First-principles data

HSE06 ΔSCF on r²SCAN geometries gives the V_O–Cl_O center in cuprite (cuprous oxide) (charge -1, atom: Cu with 1 Cl at 2.15 Å and 5 Cu at 2.34 to 2.65 Å, part of the defect) (remark: such values missed their lab check, which had only other elements) a ΔE_B(Cu 2p) relative to the perfect crystal of -0.31 eV.